Calculations on Bi₂ZnPdO₆ (R3, rhombohedral) with DFT-r2SCAN yield a total magnetic moment per atom of 0.00 μB/atom.

Calculations on γ-lithium metaborate with DFT-HSE06 yield a total magnetic moment per atom of 0.00 μB/atom.

Calculations on LaAuSb (P-6m2, hexagonal) with DFT-r2SCAN yield a total magnetic moment per atom of 0.00 μB/atom.

Calculations on PdCuH (P4/mmm, tetragonal) with DFT-r2SCAN yield a total magnetic moment per atom of 0.00 μB/atom.

With r2SCAN+rVV10, we obtain for K2Sn(BO3)2 (R-3m) a total magnetic moment per atom of 0.00 μB/atom.

With DFT-r2SCAN, we obtain for Ba(ClO₂)₂ (barium chlorite) (Imm2, orthorhombic) a total magnetic moment per atom of 0.00 μB/atom.

Calculations on NaBBr₄ (Cmcm, orthorhombic) with rev-vdW-DF2 yield a total magnetic moment per atom of 0.00 μB/atom.

Calculations on BaLaIn₂ (I4/mmm, tetragonal) with DFT-r2SCAN yield a total magnetic moment per atom of 0.00 μB/atom.

With DFT-r2SCAN, we obtain for γ′-V2O5 (Pnma) a total magnetic moment per atom of 0.00 μB/atom.

Calculations on LiAuAs₂I₈ (P1, triclinic) with DFT-r2SCAN yield a total magnetic moment per atom of 0.00 μB/atom.

With DFT-r2SCAN, we obtain for NbSbO₄ (C2/c, monoclinic) a total magnetic moment per atom of 0.00 μB/atom.

Calculations on ZrIrSi (Pnma, orthorhombic) with DFT-r2SCAN yield a total magnetic moment per atom of 0.00 μB/atom.